Within GGA-PBEsol, CrRe2MoO12 (P4mm, no. 99) is found to have a density of states within about 0.4 eV of the Fermi level of 0.232 states/eV per atom.
wurtzite AlP (P63mc) (+2% uniaxial strain along [11-20]) was studied in GGA-PBEsol, where its lattice constant a equals 3.860 Å, its lattice constant c equals 6.317 Å, its density equals 2.330 g/cm³, its mean distance to the nearest neighbour equals 2.367 Å, its shortest distance from P to its first shell of neighbours equals 2.367 Å and its longest distance from P to its first shell of neighbours equals 2.380 Å. Experiment gives unstrained AlP (F-43m) a density of 2.42 g/cm³.
Within GGA-PBEsol, Y2Sc2InGa2N7 (Imm2, no. 44) ((010)-plane biaxial strain: +2%, cell clamped out of plane) is found to have a hole mass (harmonic mean over directions) of 0.426 m_e, an energy relative to the unstrained cell of 13.11 meV/atom and a mean in-plane stress, positive in tension of 8.363 GPa.
Within GFN1-xTB (tight binding), B5P3N2 (R3m, no. 160) is found to have a volume of 9.6 Å³/atom.
Within optB88-vdW, double perovskite LiLa2TaO6 (remark: doubtful: it includes the strain energy of another functional's geometry) is found to have a formation energy of -3.57 eV/atom.
Mn5FeO8 (Cm, no. 8) was studied in PBE+U, where its net magnetic moment equals 0.07 μB/atom.
Within SevenNet-l3i5 (machine-learned potential), MnNiBi2 (P-3m1) (remark: without LO-TO splitting) is found to have a highest zone-center phonon frequency of 152 cm-1.
Within LAK, rock-salt PrP is found to have a net magnetic moment of 1.00 μB/atom.
L12 NbZn3 (Pm-3m, no. 221) was studied in PBE+D2, where its density of states within about 0.2 eV of the Fermi level equals 0.341 states/eV per atom and its mean Fermi velocity equals 5.543 10⁵ m/s.
Within r²SCAN, α-Li2O (1.5 GPa) (remark: doubtful) is found to have a hole mass (harmonic mean over directions) of 1.417 m_e.
ordered Zr0.25Ti0.75O2 (Cm, no. 8) was studied in r2SCAN+D3(BJ)-ATM (remark: doubtful), where its mean electron effective mass equals 2.20 m_e.
Within r²SCAN, Ba2VRuO6 (P4/mmm, no. 123) (remark: doubtful) is found to have a spin polarisation near the Fermi level of 2.98 %.
fluorite-type CoSi2 ((001) in-plane biaxial strain of -2%) was studied in GGA-PBEsol, where its density of states within about 0.2 eV of the Fermi level equals 0.339 states/eV per atom, its mean Fermi velocity equals 7.453 10⁵ m/s, its energy relative to the unstrained cell equals 7.321 meV/atom and its mean in-plane stress, positive in tension equals -4.571 GPa.
Within MACE-MPA-0 (machine-learned potential), MnFeCoNi5 (Pmm2, no. 25) (remark: without LO-TO splitting) is found to have a highest zone-center phonon frequency of 262 cm-1.
Within PET-MAD-S 1.6 (machine-learned potential), BaSrGa8 (C2/m) (+2% uniaxial strain along [100], other dimensions held) is found to have an energy relative to the unstrained cell of 2.476 meV/atom and a uniaxial stress, positive in tension of 1.776 GPa.
HfZr2O6 (Immm, no. 71) was studied in MACE-MPA-0 (machine-learned potential), where its volume equals 11.3 Å³/atom.